Computed values

Q: What does r2SCAN+rVV10 give for a rhombohedral cadmium cyanamide (01-12)/tetragonal Ca4As2O(001) junction?
A: The work of separation is 0.85 J/m², the shortest distance across is 2.38 Å and the interface dipole is 0.42 eV.